PBEsol with the coupling to phonons run on Li1 Si1 Ti1 (P4/nmm) finished: Sommerfeld coefficient γ = 4.43 mJ/(mol K²)
PBEsol with the coupling to phonons run on Ac3 Ca1 P2 Te2 (R3̄m) finished: Sommerfeld coefficient γ = 4.02 mJ/(mol K²)
PBEsol with the coupling to phonons run on Na1 Sn1 (P4/mmm) finished: Sommerfeld coefficient γ = 3.19 mJ/(mol K²)
PBEsol with the coupling to phonons run on Ac3 Ra1 (Pm3̄m) finished: Sommerfeld coefficient γ = 40.70 mJ/(mol K²)